DFT results

Zr4Al3 (P6/mmm), interstitial C next to a vacancy of Al, in a hole beside the vacant site by GGA-PBEsol (remark: not checked against measurements) → formation energy relative to that of off-center C on Al's site 0.03 eV, formation energy relative to that of C's most stable site (extreme Zr-rich limit, where a native defect costs no energy) 0.69 eV, formation energy relative to that of C's most stable site (extreme Al-rich limit, where a native defect costs no energy) 2.28 eV, formation energy relative to that of C's most stable site (chemical potentials midway between their two extremes) 1.49 eV
clean (111) surface of palladium, Si atom (in Cl2Si; bonded to 2 Cl, and to 3 Pd of the surface) of reacted SiH2Cl2 (split into Cl2Si (on Pd) and 2 × H (on Pd)), adsorption density 0.95 nm⁻² by RPBE ΔSCF on r2SCAN+rVV10 geometries (remark: not checked against measurements; other products may be lower) → core-level Si 2p3/2 binding-energy shift (relative to Si bonded to 2 H and 2 Cl in gaseous SiH2Cl2, after adding the adsorbate-free surface's work function) -3.03 eV
the gas-phase protolysis Al(C2H5)2(CH3O) + CH3OH → Al(C2H5)(CH3O)2 + C2H6 by ωB97M-V//ωB97X-D3(BJ) (remark: this method missed its lab check on activation energies) → activation enthalpy at 298 K (from separated reactants, singlet path) -18.3 kJ/mol
diffusion of the interstitial C along the coincidence interface of C54 TiSi2(001) with Si-terminated 3C-SiC(111), matched at 3:7 surface cells, rotated by 10.7°, SiC strained by 1.6% and 1%, with a the shortest axis and c the longest by RPBE (remark: the same calculation in r2SCAN missed its lab check; an idealized interface) → migration barrier (along [110]) 1.79 eV, migration barrier (in the plane, perpendicular to [110]) 1.79 eV, migration barrier in the easiest direction minus the bulk's 0.95 eV, migration barrier in the easiest direction minus the bulk's, plus the segregation energy -0.84 eV